DFT results

compound  space group  system  functional  remark  result
HfO₂  Pca2₁  substitutional Gd impurity at the Hf site (Gd_Hf)  r²SCAN with HSE06 band edges  4f levels left out  transition level above valence band (0/-1) 0.85 eV; transition level below conduction band (0/-1) 5.23 eV
rhombohedral LaAlO₃  R3̄c  O vacancy defect complexed with a H interstitial (Vac_O–Hᵢ)  HSE06  the atom fills the vacancy  net spin moment (charge +1) 0 μB
Y3MgRuIr2Zn2  Amm2  -  r2SCAN  -  field gradient's asymmetry (Ru) 0.58
monoclinic FePO₄  -  -  r²SCAN with spin–orbit coupling  -  orbital moments (spins along [0.15 0 1], Fe) 0.014 μB; orbital moments (spins along b, Fe) 0.014 μB
Sc₂Co₂Sn  Cmmm  -  r²SCAN with spin–orbit coupling  -  magnetic anisotropy constant 0.29 MJ/m³
LiScSiO4  Pnma  at 300 K  r2SCAN  -  heat capacity weighted anharmonic linewidth percent of frequency 2.7
NaNd(SO4)2  P-1  at 300 K  r2SCAN  -  four phonon percent of heat carrying phonons scattering 14; tunnelling percent of conductivity 21
CuAuSe₂  C2/m  197Au Mössbauer spectroscopy  r²SCAN+rVV10  -  quadrupole splitting (Au) -4.38 mm/s; field gradient Vzz (Au) -41.3 ×10²¹ V/m²; field gradient's asymmetry (Au) 0.03
LiFeMo₂O₈  P1̄  -  r²SCAN with spin–orbit coupling  -  magnetic anisotropy constant 0.053 MJ/m³; magnetic anisotropy energy 0.053 meV per magnetic atom
NbO(110) [Pm3̄m] on top of SiO₂(100) [P4₁2₁2]  -  -  r²SCAN+rVV10  -  shortest distance across 1.62 Å
MnAuSe₂  R3̄m  -  r²SCAN with spin–orbit coupling  -  orbital moments (spins along c, Se) 0.024 μB; orbital moments (spins along a, Mn) 0.011 μB
Sr₂IrN  P4/mmm  -  r²SCAN+rVV10  -  field gradient Vzz (Ir) -56.8 ×10²¹ V/m²; field gradient's asymmetry (Ir) 0.00
wurtzite BeSe  -  -  r2SCAN  -  largest n3r 5.45 pm/V
Sr₃GaN₃  P6₃/m  substitutional O impurity at the N site (O_N), under the most favorable growth conditions for the defect  r²SCAN with HSE06 band edges  further charges may be stable  formation energy with Fermi level in mid gap 0.10 eV
amorphous Al37Si34La29 oxide  -  -  r²SCAN+U with HSE06's shift  a learned potential made the glass  theoretical Tauc gap 6.127 eV; refractive index at 633 nm 1.747
Ca₂AuSi₂  C2/m  -  r2SCAN  -  field gradient Vzz (Au) 50.4 ×10²¹ V/m²; field gradient's asymmetry (Au) 0.04; quadrupole coupling size (Au) 667 MHz; highest NQR line (Au) 333 MHz
Bi4SnTe7  P-3m1  -  r²SCAN with spin–orbit coupling  The undoped crystal's own electrons and holes change the coefficient by 10 μV/K or more up to 10¹⁹ per cm³ at 300 K, up to 10²⁰ at 600 K and up to 10²⁰ at 900 K, and the second set's often at heavier doping and lower temperature too. Those values, of which some even have their sign reversed, hang on the gap, and on giving electrons and holes the same relaxation time. r2SCAN usually makes a gap too narrow. HSE06 gives these bands a gap of 0.06 eV  undoped Seebeck coefficient with scattering by density of states (300 K) -56 μV/K
Ti₆IrPt  Pm3̄  193Ir Mössbauer spectroscopy  r2SCAN  -  quadrupole splitting (Ir) 0.08 mm/s; field gradient Vzz (Ir) 0.43 ×10²¹ V/m²; field gradient's asymmetry (Ir) 0.95
Hf₂Ru₃Sb₂  R3m  mobile electrons  HSE06 with spin–orbit coupling  -  Seebeck coefficient at 900 K (doping 1e+18 per cm³) 233 μV/K; Seebeck coefficient at 900 K (doping 1e+19 per cm³) -627 μV/K; Seebeck coefficient at 900 K (doping 1e+20 per cm³) -490 μV/K; Seebeck coefficient at 900 K (doping 1e+21 per cm³) -293 μV/K
Ca₆Al₂O  C2/m  -  r2SCAN  -  formation energy -0.8 eV per atom
interface between Hf₃Al and a-SiO₂  -  -  r2SCAN  a learned potential made the glass; the effective work function missed its lab check  unrelaxed work of separation 2.510 J/m²
Sr₂AuZn₇  P4̄m2  -  r2SCAN  -  quadrupole coupling size (Au) 143 MHz; highest NQR line (Au) 71.3 MHz
BiW₄O₁₂  Fmmm  -  r²SCAN+U  -  states at the Fermi level per eV per atom of its element (Bi 6s) 0.00; states at the Fermi level per eV per atom of its element (Bi 6p) 0.006; states at the Fermi level per eV per atom of its element (W 5d) 0.38; states at the Fermi level per eV per atom of its element (O 2p) 0.024
BaSrIr  P2₁/m  -  r²SCAN+rVV10  -  theoretical band gap 0.0 eV